Computed values

Within r2SCAN on HSE06 geometries, the Ge_{Zr}-Sc_{Zr} associate in monoclinic ZrO2 (space group P21/c) (charge 0, spin 1/2, about C1 symmetry, nucleus: O with 3 Zr at 2.11 to 2.17 Å and 1 O at 2.16 Å, 2.16 Å from the atom with the most spin) (remark: a lower, rearranged state exists; in a test radical the isotropic part was over 25% off the all-electron value) is found to have an isotropic ¹⁷O hyperfine coupling a of -86.9 MHz and an axial ¹⁷O hyperfine coupling b (A∥ = a + 2b) of -69.1 MHz.